First-principles data

Na₃TeF (space group Pm3̄m) by r²SCAN -> computed smallest valence-to-conduction band gap at the same k-point 3.335 eV
intermetallic TiAg₅ (space group P4/mmm) by HSE06 -> computed VBM–CBM gap 0.0 eV
YFeGe (yttrium iron germanide) (space group P4/nmm) by MS0 (remark: doubtful: the cells may be in different spin or electronic states, so their differences needn't come from the stated change) -> density of states within about 0.2 eV of the Fermi energy 0.737 states/eV per atom
Mo₃NbSe₇Te (space group P3m1), +1% biaxial strain parallel to (0001) by PBEsol+DMFT -> computed VBM–CBM gap 0.0 eV
Ga₅H₉ (gallium hydride) (space group I4mm), pressure: 2 GPa by rev-vdW-DF2 -> absorption edge at α = 10 μm⁻¹ 2.361 eV, reflectance at 589 nm 25.65 %, refractive index at 589 nm 3.050, extinction coefficient at 589 nm 0.075, refractive index at 193 nm 1.687, extinction coefficient at 193 nm 1.519
SnAl₃IrY₃Ge (space group P6̄), under uniaxial strain of +0.75% in the [112̄0] direction by HISS -> density of states within about 0.2 eV of the Fermi energy 0.199 states/eV per atom
intermetallic RhCu₃Ag₂ (space group Amm2) by PET-OMat-S (machine-learned potential) -> enthalpy of formation 0.1 eV/atom
HfSiSe (space group P4/nmm) by PET-OMAD-S (machine-learned potential) (remark: without LO-TO splitting) -> maximum zone-center phonon frequency (no LO-TO splitting) 332 cm^-1
BeMgGe₂P₄ (space group I4̄) by PBEsol (remark: doubtful) -> orientationally averaged electronic relative permittivity ε_r,∞ 10.64, orientationally averaged refractive index in the long-wavelength limit 3.261
Cr₂HfZr₂S₈ (chromium hafnium zirconium sulfide) (space group C2/m) by PET-OMat-S (machine-learned potential) -> Hill-averaged shear modulus G_H 34.42 GPa, Hill-averaged Young's modulus 82.20 GPa, ν_VRH 0.194, longitudinal wave speed c_L in a polycrystal 4.481 km/s, speed of sound (shear waves, polycrystal) 2.760 km/s, Debye temperature (elastic) 331.8 K
Hf₅Bi₂N₃ (hafnium bismuth nitride) (space group R3̄m), in the Hf₅In₂N₃ lattice by PBEsol -> density of states within about 0.2 eV of the Fermi energy 0.441 states/eV per atom
Sc2Cu6Ge (space group C2/m), +3% uniaxial strain along [100], other dimensions held by AM05 -> computed VBM–CBM gap 0.0 eV
intermetallic ZnAl₅ (space group Cmmm) by PBEsol -> density of states within about 0.2 eV of the Fermi energy 0.348 states/eV per atom
TlH₂N (space group P2₁/m), +1.5% biaxial strain parallel to (001) by HSE06 (remark: doubtful: a label or description may not fit the structure that was computed) -> computed VBM–CBM gap 1.4 eV
C₄H₈N₂O₂Se (space group P1̄) by HSE06+D3 -> computed VBM–CBM gap 3.4 eV
lithium niobate-type ZnGeO₃, -2.4% biaxial strain parallel to (112̄0) by DD-RSH-CAM -> computed smallest valence-to-conduction band gap at the same k-point 5.346 eV, median energy of optical transitions 13.90 eV
LiCd₂GaS₄ (lithium cadmium gallium sulfide) (space group I4̄), +3% biaxial strain parallel to (001) by GLLB-SC -> electron effective mass 0.24 m_e
Sc2CoIn (space group P4/mmm) by PBEsol -> bulk modulus K 86 GPa
Ga4Al4Se7S (space group P3m1), +4.5% biaxial strain in the (0001) plane by HSE06+D3 -> unit cell dimension a 3.893 Å, c lattice constant 32.15 Å, density 3.823 g/cc, average nearest-neighbor distance ⟨d_NN⟩ 2.480 Å, shortest Ga–neighbor distance in the first coordination shell 2.424 Å, distance from Ga to its farthest first-shell neighbor 2.504 Å
YOI (space group R3̄m), +2.4% equibiaxial strain in (0001), other strain components zero by LDA -> electron effective mass 1.30 m_e
LaY2B6 (space group R-3m), +3% biaxial strain in the (0001) plane, other dimensions held by mBEEF -> density of states within about 0.2 eV of the Fermi energy 0.425 states/eV per atom, average in-plane normal stress (+ tensile, − compressive) 6.659 GPa
Fe2MnB2 (space group P4/mbm) by LDA -> M_orb for the most magnetic atomic species 0.034 μB, ν_VRH 0.312, longitudinal wave speed c_L in a polycrystal 7.686 km/s, speed of sound (shear waves, polycrystal) 4.018 km/s, Debye temperature (elastic) 667.1 K
Cu₂MoSe₄ (copper molybdenum selenide) (space group I4̄2m), applied [100]–[001] shear of +2.4% by HSE06 -> computed smallest valence-to-conduction band gap at the same k-point 1.805 eV, median energy of optical transitions 4.180 eV
intermetallic Ir₂Ta (space group Pnma) by SevenNet-0 (machine-learned potential) -> enthalpy of formation -0.7 eV/atom